Computed values

According to r2SCAN + Boltzmann transport with a constant mean free path, SrPdTl₂ (space group Cmcm) (r2SCAN structure, axes a < c < b) (remark: this method missed its lab check; a component's sign depends on the scattering that is assumed) has an ordinary Hall coefficient for B ∥ a and ω_cτ ≪ 1 at 295 K (R_H < 0 for electrons) of -2.82 ×10⁻¹⁰ m³/C, an ordinary Hall coefficient for B ∥ b and ω_cτ ≪ 1 at 295 K (R_H < 0 for electrons) of -0.774 ×10⁻¹⁰ m³/C, an initial slope dρ_H/dB of the ordinary Hall resistivity at 295 K for B ∥ c (negative if electron-like) of -1.25 ×10⁻¹⁰ m³/C and a directional mean of the ordinary Hall coefficient for ω_cτ ≪ 1 at 295 K (R_H < 0 for electrons) of -1.61 ×10⁻¹⁰ m³/C.